Task: estimate the r2SCAN result for TeO₂ in C2 (external pressure of 6 GPa).
Answer: lowest optical phonon at the zone centre (negative if imaginary) 125.8 cm⁻¹